Computed values

crystal; system; theory; remark; result
vacuum-separated Hf0.5Zr0.5O2 (111) slab containing 5 cation planes and constructed from the non-centrosymmetric orthorhombic structure (space group Pca2_1); c-axis polarization, alternating hafnium and zirconium planes, H2O uptake of 4 per 45 Å² per side; PBEsol on r²SCAN+rVV10 geometries; "not checked against measurements; includes the effect of the field from its faces' net charge"; "surface excess energy per unit area relative to the parent crystal and gaseous H2O at 0 K, averaged over both sides -0.279 J/m^2; E_rel w.r.t. monoclinic P21/c bulk and H2O(g) at 0 K -23.8 meV per cation"
zinc-blende boron arsenide; P on the As site, neutral charge state; HSE06 hybrid DFT; -; direction-independent on-site spring constant k of phosphorus 21.8 eV/Å²
anatase titanium dioxide; Al on the Ti site paired with an O vacancy defect, charge +2, spin 1/2, about C1 symmetry, nucleus: O with 3 Ti at 1.90 to 2.03 Å, 2.7 Å from the atom with the most spin; r²SCAN on HSE06 geometries; "the defect's images may have set the spin's place; the sign means little, as η is near 1"; ¹⁷O quadrupole coupling constant -0.96 MHz
Ru(0001) (clean surface); "reaction RuCp2 → C10H9Ru* + H* (by C-H scission; RuCp2 = bis(cyclopentadienyl)ruthenium) at a full inhibitor layer of trimethoxy(propyl)silane (bound by Si(nPr)(OMe)3 → SiC6H15O3* + ½ H2; 1.9 per nm²), less one molecule per cell,, A = 1.57 nm², P = 10 Pa"; transition-state theory on rev-vdW-DF2//r²SCAN+rVV10; "not checked against measurements; from a constrained structure, not a true saddle; the top may be a constrained point on the way into the layer; with estimated vibrations"; "log10 of the net rate per site in s⁻¹ at 150 °C, ignoring competing reactions 0.7; log10 of the net rate per site in s⁻¹ at 250 °C, ignoring competing reactions 0.5; log10 of the net rate per site in s⁻¹ at 350 °C, ignoring competing reactions 0.4"